Computed values

DFT (r2SCAN) gives SrCu9Ge4 (strontium copper germanide) (I4/mcm) a λ_dip (reflectance) of 700 nm and a reflectivity at the dip of 62 %.
DFT (r2SCAN) predicts that Fe2AlGe (iron aluminum germanide) (P4/mmm) has a λ_dip (reflectance) of 520 nm and a reflectivity at the dip of 42 %.
DFT (r2SCAN) predicts that Ca2PdPt3As4 (calcium palladium platinum arsenide) (P-4m2) has a λ_dip (reflectance) of 440 nm and a reflectivity at the dip of 33 %.
DFT (r2SCAN) predicts that LuAuIn (P-62m) has a λ_dip (reflectance) of 430 nm and a reflectivity at the dip of 46 %.